Within HSE06, κ-Al₂O₃ is found to have a lattice thermal conductivity in its best direction at 300 K by the Boltzmann equation in HSE06 of 10.20 W/(m K) and a rise in the lattice thermal conductivity in HSE06 at 300 K with one isotope of each element of 0.78 %.
Within r2SCAN, TiV3Zn2C2 (P3m1) is found to have a phonon-limited resistivity at 300 K of 85.1 μΩ cm.
Within r2SCAN, Al₂GeTe (I-42d, #122) is found to have an electron-phonon coupling λ with 0.1 holes per atom in r2SCAN of 0.60, a logarithmic mean energy of the phonons that couple with 0.1 holes per atom in r2SCAN of 12.0 meV, a superconducting temperature by anisotropic theory with 0.1 holes per atom in r2SCAN of 2.6 K and a superconducting temperature with 0.1 holes per atom in r2SCAN of 2.6 K.
W₂B (I4/m, #87) (spin-orbit: if heavy) was studied in the Boltzmann equation for a metal (r²SCAN, scaled by Ziman's formula, with PBEsol's spin-orbit correction), where its phonon-limited resistivity at 77 K by Ziman's formula in r2SCAN, with any correction for spin-orbit coupling equals 4.27 μΩ cm.
A (11-1)-oriented surface of BiHg₈ (P-1, #2) was studied in r²SCAN+rVV10, where its work function equals 4.29 eV.
Within r²SCAN+rVV10, RhSr₂O₃ (Immm, #71) is found to have a formation energy of -2.35 eV per atom.
Within r²SCAN+rVV10, Sb₅Se (Imm2, #44) is found to have a bulk modulus of 43 GPa.
Within r2SCAN, Ti2Nb8Mo (C2/m) is found to have a shear modulus of 42 GPa and a Young's modulus of 116 GPa.
SnPdSc (P-62c, #190) was studied in r2SCAN, where its magnetic moment equals 0.00 μB per atom.
Within Boltzmann equation in r²SCAN+U+rVV10, with V's mass set to 24.3, Mg2VCl6 (C2/m) (temperature: 300, mass of: V, mass: 24.3) (remark: without scattering by spins) is found to have a lattice thermal conductivity along c at 300 K by the Boltzmann equation in r2SCAN+U, with one element's mass changed of 4.56 W/(m K).
CuNiSbS3 (P212121) was studied in r2SCAN, where its bulk modulus equals 55 GPa.
Within r²SCAN+rVV10, GaPrTe₂ (Cmcm, #63) is found to have a formation energy of -1.16 eV per atom.